Simulation summary

r²SCAN predicts that rhombohedral LiDySe2 (R-3m) has a distance to the next valence band of 0.02 eV. r²SCAN gives orthorhombic CsKBeH4 (Cmcm) a distance to the next valence band of 0.16 eV. r²SCAN gives tetragonal Zn2NF (zinc nitride fluoride) (I-42d) a distance to the next valence band of 0.00 eV. r²SCAN gives monoclinic TlBa2(OH)7 (C2/c) a distance to the next valence band of 0.00 eV. r2SCAN+rVV10 predicts that rhombohedral Rb4La3SbS8 (R-3m) has a distance to the next valence band of 0.67 eV. r²SCAN gives orthorhombic MgCdO2 (Pmmn) a distance to the next valence band of 0.00 eV. r2SCAN+rVV10 gives CaPb2SnSe4 (P2/m) a distance to the next valence band of 1.92 eV. r2SCAN+rVV10 predicts that trigonal Cs3TlCu2Br8 (P-3m1) has a distance to the next valence band of 0.00 eV. r2SCAN+rVV10 gives Cs4HfS4 (I-42m) a distance to the next valence band of 0.00 eV. r2SCAN+rVV10 gives monoclinic Rb3ZrS3 (C2/m) a distance to the next valence band of 2.91 eV. r²SCAN gives SrGa4S7 (Pmn21) a distance to the next valence band of 0.00 eV. r²SCAN predicts that monoclinic BiWSbO6 (C2) has a distance to the next valence band of 0.08 eV.